{"compound": "BaCa3Zn2N2Sb2", "space_group": "Pm", "method": "HSE06", "alloy formation enthalpy from the P21/m parent compounds Ca2ZnNSb and Ba2ZnNSb [meV per atom]": 9.815}
{"compound": "ordered Ba0.5Ca0.5O", "space_group": "Pnma, No. 62", "system": "(010) surface plane, 7.3 Å thick film", "method": "HSEsol", "electron affinity [eV]": 1.01}
{"compound": "ordered CsBr0.6I0.4", "space_group": "C2/m, No. 12", "system": "neutral F_i center, 30-site supercell", "method": "HISS", "cell spin magnetic moment [Bohr magnetons]": 1, "largest local spin magnetic moment μ_spin [Bohr magnetons]": 0.259}
{"compound": "LaYNi4Sn2", "space_group": "P-6m2", "system": "(11-20) surface, 4.3 Å film", "method": "r²SCAN", "E_surf [J/m²]": 1.21}
{"compound": "D022 vanadium trialuminide", "system": "Pd_V center, on 1 of 9 sublattice sites", "method": "mBEEF", "energy of substitution [eV]": -0.30}
{"compound": "Ta2WMo6", "space_group": "C2/m", "system": "(110) surface, 8.4 Å film", "method": "HSE06", "electronic density of states near the Fermi level (within about 0.2 eV) [states/eV per atom]": 0.589}
{"compound": "Ag2CuAl2", "space_group": "Imm2", "system": "neutral Al-on-Cu antisite, 35-atom cell", "method": "PBEsol", "electronic density of states near the Fermi level (within about 0.4 eV) [states/eV per atom]": 0.299}
{"compound": "Cs2SeS2", "space_group": "Cmc2_1, No. 36", "system": "neutral V_Cs center (site 1 of 2), pure-element reservoirs, 40-atom supercell", "method": "LDA", "remark": "doubtful: it includes the strain energy of another functional's geometry", "defect formation enthalpy ΔHf [eV]": 3.30}
{"compound": "Rb2SrCaAs2", "space_group": "P-4m2, No. 115", "system": "neutral Rb_Sr center, pure-element reservoirs, 24-atom supercell", "method": "PBEsol", "defect formation enthalpy ΔHf [eV]": 2.65}
{"compound": "NaLiAg4Cl6", "space_group": "Cmmm, No. 65", "method": "PBEsol", "mean separation ⟨d⟩ between lithium and its 6 closest neighbors [Å]": 2.678}
{"compound": "Mg4CuGa", "space_group": "C2/c", "system": "(001) surface, 7.2 Å film", "method": "PBEsol", "E_vac − EF [eV]": 3.70}
{"compound": "YTaAl", "space_group": "P4/nmm, No. 129", "system": "(100) surface plane, 6.1 Å thick film", "method": "HSE06", "remark": "doubtful: it includes the strain energy of another functional's geometry", "E_surf [J/m²]": 1.85}
{"compound": "Hf4Zr2CO2", "space_group": "C2/m, No. 12", "method": "HSE06", "polycrystalline transverse sound velocity [km s⁻¹]": 2.596, "Debye temperature from elastic constants [K]": 345.0}
{"compound": "Cs3VO2S2", "space_group": "Imm2, No. 44", "system": "(100) surface plane, 6.5 Å thick film", "method": "HISS", "calculated direct band gap [eV]": 4.013}
{"compound": "WTi2VC4", "space_group": "R3m, No. 160", "system": "(11-20) surface plane, 7.5 Å thick film", "method": "r2SCAN+SOC", "E_vac − EF [eV]": 4.04}
{"compound": "AgCu3", "space_group": "R-3m", "system": "Li substituting for Ag, 12.5% Li", "method": "r²SCAN", "electronic density of states near the Fermi level (within about 0.4 eV) [states/eV per atom]": 0.263}
{"compound": "CrSi2-type niobium digermanide", "system": "neutral Nb_Ge center, 27-atom cell, Ge-rich growth conditions", "method": "PBEsol", "defect formation enthalpy ΔHf [eV]": 2.86}
{"compound": "MoW2Mn6Si3", "space_group": "C2/m, No. 12", "method": "PET-OMat-S (machine-learned potential)", "V/N [Å^3/atom]": 12.2}
{"compound": "MgBe2S3", "space_group": "Cc, No. 9", "system": "(010) surface plane, 5.5 Å thick film", "method": "WC", "remark": "doubtful: it includes the strain energy of another functional's geometry", "E_surf [J/m²]": 0.83}
{"compound": "MnFe2Ga", "space_group": "Immm, No. 71", "system": "(010) surface plane, 8.0 Å thick film", "method": "HISS", "remark": "doubtful: it includes the strain energy of another functional's geometry", "E_surf [J/m²]": 1.16}
{"compound": "FePd2Cu", "space_group": "P4/mmm, No. 123", "method": "EAM (force field)", "remark": "doubtful: it relaxed to a cell whose proportions differ from the given one's by over 8%; without LO-TO splitting", "maximum zone-center phonon frequency (no LO-TO splitting) [cm⁻¹]": 245}
{"compound": "CuGaSnSe4", "space_group": "I-4, No. 82", "system": "neutral V_Se center, pure-element reservoirs, 35-atom supercell", "method": "r²SCAN", "defect formation enthalpy ΔHf [eV]": 1.86}
{"compound": "Y3LuS4Te2", "space_group": "C2, No. 5", "method": "r²SCAN", "orientationally averaged effective hole mass (harmonic average) [m_e]": 0.381, "Voigt–Reuss–Hill shear modulus [GPa]": 25.76, "modulus of elasticity (Hill average) [GPa]": 66.16, "alloy formation enthalpy from the Immm parent compounds Lu2S2Te and Y2S2Te [meV per atom]": 1.330, "polycrystalline Poisson's ratio ν (Hill average)": 0.284, "longitudinal acoustic velocity (polycrystalline average) [km s⁻¹]": 4.308}
{"compound": "TaSnSe2", "space_group": "P-6m2", "system": "Bi substituting for Sn, 1 in 9", "method": "r²SCAN", "remark": "doubtful", "energy of substitution [eV]": -0.05}
{"compound": "Mg2Cd3S4Te", "space_group": "R3m, No. 160", "system": "(11-20) surface plane, 8.3 Å thick film", "method": "mBEEF", "electron affinity [eV]": 3.91}
{"compound": "Ba6Ag5Ga", "space_group": "C2/m, No. 12", "method": "r²SCAN", "electronic density of states near the Fermi level (within about 0.4 eV) [states/eV per atom]": 0.760}
{"compound": "MnRhNiAl", "space_group": "F-43m, No. 216", "method": "vdW-DF-cx", "calculated band-gap energy [eV]": 0.00}
{"compound": "Mg5Rh6Sn", "space_group": "Cmmm", "method": "MACE-MPA-0 (machine-learned potential)", "formation enthalpy [eV atom⁻¹]": -0.57}
{"compound": "NdScGe", "space_group": "I4/mmm", "method": "HSE06", "calculated band-gap energy [eV]": 0.00}
{"compound": "InAl4P2As3", "space_group": "I-4m2, No. 119", "system": "Zn_In center, on 1 of 5 sublattice sites", "method": "MS0", "calculated width of the largest electronic gap close to EF [eV]": 1.603, "calculated electronic gap between occupied and empty levels [eV]": 0.000}
{"compound": "AgCl", "space_group": "P42/mnm", "system": "(100) surface, 10.6 Å film", "measured": "bulk AgCl (NaCl-type, Fm-3m): band gap = 3.25 eV (single crystal, indirect, optical absorption)", "method": "HSE12", "calculated band-gap energy [eV]": 3.13}
{"compound": "Mg2PdZn5", "space_group": "I4/mmm, No. 139", "system": "Cu_Mg center, on 1 of 8 sublattice sites", "method": "HSE06", "remark": "doubtful: the k-mesh, or the interpolation on it, may be too coarse", "electronic density of states near the Fermi level (within about 0.4 eV) [states/eV per atom]": 0.231}